First-principles data

| crystal | symmetry | case | functional | result |
|---|---|---|---|---|
| PdCu₁₉ | P4/mmm, No. 123 | lithium atom occupying a copper lattice site (site 3 of 8), doped with 5.26% lithium | r2SCAN | average of the 12 shortest interatomic distances from the doping site 2.545 angstrom; relative change in mean atomic volume 0.309 % |
| HfPtNiZn | F4̄3m, No. 216 | - | PBEsol | bulk modulus K 184 GPa |